DFT results

Task: estimate the rev-vdW-DF2 result for the band of the Si-O stretch of OH bonded to Si (mixed with the bend of OH bonded to Si; motion of the slab's own bonds; 4 modes per cell) at the reacting site before the step O-H* + InMe3 → O-InMe2* + CH4 on low-cristobalite SiO₂(101) (single-silanol coverage: 4.9 nm⁻²) (supercell cross-section 1.6 nm²).
Answer: mean length of the stretching bonds 1.644 Å

Q: What does rev-vdW-DF2 give for the band of the Si-Cl stretch of Cl bonded to Si (one mode per cell) at the reacting site after the step SiH2Cl2(g) → SiH2Cl* + Cl* (at two bonded surface atoms (bare Ge and bare Ge)) on Si(110) slab with H atoms on the remaining surface sites (supercell cross-section 1.3 nm²) (remark: the product may have lower forms)?
A: The mean length of the stretching bonds is 2.078 Å.